Calculated properties

* Ta1 Ti1 (Cmmm), -0.8% uniaxial strain along [100]: r2SCAN meta-GGA Fermi-level density of states 1.666 states/eV per atom, ⟨vF⟩ 3.704 10⁵ m/s, strain energy per atom 0.270 meV/atom, σ_uniaxial (tensile > 0) -0.636 GPa
* KAu5 (P6/mmm): r2SCAN meta-GGA Fermi-level density of states 0.245 states/eV per atom
* Se4 Sn1 Zr1 (P2/m): optB88-vdW Fermi-level density of states 0.293 states/eV per atom, Voigt–Reuss–Hill shear modulus 14.51 GPa, isotropic Young's modulus in the Voigt–Reuss–Hill (VRH) scheme 37.75 GPa
* Ge1 Te1 (P6_3/mmc): DFT-LDA Fermi-level density of states 0.167 states/eV per atom, ⟨vF⟩ 6.304 10⁵ m/s, relative energy (rocksalt phase = 0) 62.30 meV/atom